Computed values

[DFT (r2SCAN)] a-Co₀.₆₄Mo₀.₀₉B₀.₂₇ (remark: a learned potential made the glass; this method failed its lab check): vibrational thermal conductivity at 300 K = 0.85 W/(m K)
[DFT (r2SCAN)] a-Co₀.₇₂B₀.₀₉P₀.₁₉ (remark: a learned potential made the glass; this method failed its lab check): vibrational thermal conductivity at 300 K = 0.82 W/(m K)
[DFT (r2SCAN)] amorphous Co89Zr11 (remark: a learned potential made the glass; some cells are partly ordered; this method failed its lab check): vibrational thermal conductivity at 300 K = 0.92 W/(m K)
[DFT (r2SCAN)] a-Ni₀.₈₂Al₀.₀₅P₀.₁₃ (remark: a learned potential made the glass; this method failed its lab check): vibrational thermal conductivity at 300 K = 0.95 W/(m K)
[DFT (r2SCAN)] a-Co-Ga-B (20 at.% Ga and 10 at.% B, balance Co) (remark: a learned potential made the glass; some cells are partly ordered; this method failed its lab check): vibrational thermal conductivity at 300 K = 0.98 W/(m K)
[DFT (r2SCAN)] a-Fe₀.₈₄₇Cu₀.₀₀₇Si₀.₀₂₈B₀.₀₇₈P₀.₀₃₈C₀.₀₀₂ (remark: a learned potential made the glass; this method failed its lab check): vibrational thermal conductivity at 300 K = 0.94 W/(m K)
[DFT (r2SCAN)] a-Co₀.₆₆Fe₀.₂B₀.₁₄ (remark: a learned potential made the glass; this method failed its lab check): vibrational thermal conductivity at 300 K = 0.95 W/(m K)
[DFT (r2SCAN)] a-Fe₀.₇Co₀.₀₅B₀.₂₅ (remark: a learned potential made the glass; this method failed its lab check): vibrational thermal conductivity at 300 K = 0.89 W/(m K)
[DFT (r2SCAN)] a-Co₀.₆₅Si₀.₁B₀.₂₅ (remark: a learned potential made the glass; this method failed its lab check): vibrational thermal conductivity at 300 K = 0.87 W/(m K)
[DFT (r2SCAN)] amorphous Co75B20Cr5 (remark: a learned potential made the glass; this method failed its lab check): vibrational thermal conductivity at 300 K = 0.93 W/(m K)
[DFT (r2SCAN)] a-Fe₀.₇₃B₀.₂₇ (remark: a learned potential made the glass; this method failed its lab check): vibrational thermal conductivity at 300 K = 0.91 W/(m K)
[DFT (r2SCAN)] amorphous Co40Fe40Hf20 (remark: a learned potential made the glass; some cells are partly ordered; this method failed its lab check): vibrational thermal conductivity at 300 K = 0.57 W/(m K)
[DFT (r2SCAN)] a-Fe₀.₆Y₀.₀₈B₀.₃₂ (remark: a learned potential made the glass; this method failed its lab check): vibrational thermal conductivity at 300 K = 0.68 W/(m K)
[DFT (r2SCAN)] amorphous Co₇₈Hf₁₄Nb₈ (at.%) (remark: a learned potential made the glass; this method failed its lab check): vibrational thermal conductivity at 300 K = 0.65 W/(m K)
[DFT (r2SCAN)] a-Fe₀.₅₉Mn₀.₁₇Ta₀.₁₆Mo₀.₀₈ (remark: a learned potential made the glass; some cells are partly ordered; this method failed its lab check): vibrational thermal conductivity at 300 K = 0.62 W/(m K)
[DFT (r2SCAN)] a-Co₀.₇₉P₀.₂₁ (remark: a learned potential made the glass; this method failed its lab check): vibrational thermal conductivity at 300 K = 0.85 W/(m K)